- the reaction NH3* → NH2* + H* on Ir(211) precovered with 1.6 hfac per nm², 1.82 nm² cell, hfac: hexafluoroacetylacetonate: optB88-vdW//rev-vdW-DF2 (remark: the same calculation in rev-vdW-DF2 missed its lab check on clean surfaces' barriers) transition-state energy relative to the adsorbed reactant 1.21 eV, transition-state energy relative to the separately adsorbed products 1.45 eV
- gaseous Ru(acac), name: (acetylacetonato)ruthenium: binary-encounter-Bethe (BEB) theory on G0W0 levels//ωB97X-D3(BJ) (remark: not checked against measurements; a ground state's spin is unsure) total electron impact ionisation cross-section at 50 eV 24.1 Å², total electron impact ionisation cross-section at 70 eV 25.3 Å², total electron impact ionisation cross-section at 100 eV 24.6 Å², total electron impact ionisation cross-section at 200 eV 19.8 Å², total electron impact ionisation cross-section at 500 eV 11.8 Å², total electron impact ionisation cross-section at 1000 eV 7.17 Å²
- wurtzite GaN, P_N–Mn_Ga center, charge 0, C3v symmetry, atom: the defect's P, with 1 Mn and 3 Ga as neighbours: r²SCAN Einstein frequency along the stiffest axis (all other atoms fixed) 415 cm⁻¹, Einstein wavenumber along the intermediate principal axis (all other atoms fixed) 404 cm⁻¹, Einstein wavenumber along the softest principal axis (all other atoms fixed) 403 cm⁻¹
- bare MgO(100), Si atom (bonded to 3 H and N, and to O of the surface) of intact adsorbed SiH3(NMe2), coverage 0.71 per nm²: HSE06 ΔSCF on r²SCAN+rVV10 geometries (remark: not checked against measurements) core-level Si 2p3/2 binding-energy shift (relative to Si bonded to 3 H and N in gaseous SiH3(NMe2)) -1.35 eV
- non-crystalline In–Ga–Zn oxide with [In]:[Ga]:[Zn] = 5:1:6, In atom (bonded to 4 O; to 6 O without the defect; 2.23 Å from the defect) at an O vacancy holding one H (charge -1; as H on metal; the missing O was bonded to 4 In; nearest metals In at 1.5 Å, In at 2.1 Å, In at 2.2 Å, In at 2.5 Å and Zn at 3.7 Å): HSE06 on r²SCAN geometries (remark: such values missed their lab check, which had only other elements; a learned potential made the glass; it may ionize in a larger cell; metals trap two of the electrons, and in HSE06 such forms are almost never as stable as charge +1) quadrupole coupling constant C_Q of ¹¹⁵In -269 MHz
- hydroxylated monoclinic HfO2(-111), with 2.3 terminal OH and 2.3 bridging OH per nm², surface O atom (bonded to Hf, and to W of the adsorbate; 0.2 Å above the adsorbate-free surface's top heavy atom) beside reacted WCl6 (split into Cl5W (on Hf and O) and Cl (on Hf)), coverage 0.76 per nm²: r²SCAN ΔSCF on r²SCAN+rVV10 geometries (remark: its lab check passed, but had no case like this; other products may be lower) O 1s core-level shift excluding final-state screening, relative to the same line of the substrate 1.82 eV
- hydrogen-terminated 4H-SiC(11-20) surface, neutral S atom on C's site, cell area 1.07 nm²: r²SCAN+rVV10 (remark: includes a rearrangement of the surface) change in the cell's outward dipole (with S in the fourth atomic layer, from the slab with S in the fifth atomic layer) 0.01 e Å
- H-covered Au(100) at a coverage of 0.7 H atoms/nm², starting from the clean surface, reaction 1/2 H2(g) → H(surface), 1.34 nm² supercell: rev-vdW-DF2//r²SCAN+rVV10 (remark: r2SCAN+rVV10 missed its lab check) integral reaction energy at this coverage, averaged from zero coverage 0.11 eV
- Ru in P6₃/mmc, cleavage fracture along a (0001) sheet of H_i defects, H coverage 7.9 atoms nm⁻² or 1 per 2 primitive 1×1 cells, no net cell charge, cleavage through a 2.13 Å interlayer gap: r²SCAN+rVV10 on r²SCAN geometries (remark: not checked against measurements) relaxed work of separation W_sep (both surfaces combined) 5.29 J m-2
- cubic GaAs, point defect Ir_Ga, charge state +1, 1 unpaired electron, free-carrier scattering neglected, defect concentration 1 × 10²⁰ cm⁻³: HSE06 (partly with r²SCAN force constants) + T-matrix and Boltzmann transport (remark: the same calculation in r2SCAN missed its lab check on dopants that give free carriers; leaves out scattering by the defect's spin or reorientation; rough, as its electronic state depends on the k-points) phonon thermal conductivity at 300 K with the defect's mass mismatch but unchanged force constants 27.7 W/(m·K)
- 4H-SiC in P6₃mc, Ga_Si–C_Si center, 4H polytype, charge -1, on the Si site with 4 C at 1.89 to 1.90 Å and the Si site with 4 C at 1.88 to 1.89 Å, atom: C with 3 Si at 1.83 to 1.84 Å and 1 Ga at 1.98 Å, 2.0 Å from the defect: r²SCAN ΔSCF (remark: such values missed their lab check) C 1s BE shift referenced to the same crystallographic site in the pristine host -1.05 eV, C 1s core-level shift with respect to the site-averaged pristine bulk value -1.03 eV, initial-state term of ΔEB(C 1s) (defective minus perfect crystal, same site) -1.01 eV, final-state relaxation contribution to the C 1s BE shift from the perfect-lattice value at the same site -0.04 eV
- α-cristobalite SiO₂(101) with a single-silanol density of 4.9 nm⁻², band of the O-H stretch of weakly hydrogen-bonded OH bonded to Si (the highest in wavenumber of 3 such; one mode per cell) at the reacting site after the step O-H* + HfI4 → O-HfI3* + HI, 1.6 nm² surface cell: rev-vdW-DF2 (remark: such values missed their lab check in r2SCAN+rVV10; the product may have lower forms) harmonic frequency 3645 cm⁻¹
- α-Al₂O₃ in R-3c, v_O–Ga_Al center, spin state with total moment 1 μB for defect charge -1 and 0 μB for defect charge -2: DD-r²SCAN + one-dimensional multiphonon theory with HSE06 coupling (remark: depends on where the coupling is taken; such values missed their lab check badly, and real capture can be far faster) electron capture cross-section σn at 300 K via direct multiphonon emission, defect charge q = -1 before capture 1.7e-16 cm²
- CuCl(110), ligand transfer Cl* + Al(CH3)3 → CH3* + AlCl(CH3)2, which hands CH3 to a top Cu atom (originally bonded to 3 Cl), 1.60 nm² cell: rev-vdW-DF2//r²SCAN+rVV10 (remark: r2SCAN+rVV10 missed its lab check on barriers; no saddle was found; the product has a lower form; the whole slab distorted, so it may not be the real surface) activation energy from the adsorbed state 1.06 eV
- N vacancy with added H near the Al₂O₃/GaN(0001) interface, Al₂O₃/GaN interface 2, nitrogen-polar (000-1) orientation of the GaN, 6.2 Å into the GaN: HISS (remark: one site in one model; a metastable level in HSE06; the same calculation in HSE06 missed its lab check) +1/0 CTL relative to the GaN VBM 2.41 eV
- gas-phase dissociative ionization e⁻ + VCl3(OtBu) → VCl2(OtBu) + Cl⁺ + 2 e⁻: r²SCAN-D4//ωB97X-D3(BJ) (remark: not checked against measurements) minimum energy thermochemically required for the reaction at 0 K 16.57 eV